Computed values

When SrRhIrB$_{2}$ [#119] is calculated with DFT-r2SCAN, the B$_{0}$ is 106 GPa.
When BiFe(BO$_{3}$)$_{2}$ [#148] is calculated with r2SCAN+U, the B$_{0}$ is 159 GPa.